Calculated properties

crystal  case  functional  remark  surface distortion energy [eV]  energy cost of distorting the adsorbate from its free geometry to its adsorbed geometry [eV]  adsorbate-surface interaction energy E_int at the adsorbed geometry [eV]  nonlocal dispersion contribution to the adsorption energy [eV]  change in zero-point energy upon adsorption [eV]  harmonic wavenumber of the highest-frequency adsorbate mode [cm⁻¹]
NH2 on non-crystalline SiO2 with 2.1 O–SiMe3 and 2.1 OH per nm²  coverage 0.69 × 10¹⁴ cm⁻², molecular state  r2SCAN+rVV10  distant slab atoms move, so it may depend on the cell's size; one small patch, and a learned potential made the glass; the surface is metastable, as it has a lower form; at best metastable, as a reacted form is lower in r2SCAN+rVV10  0.18  0.00  -0.80  -0.10  0.10  3484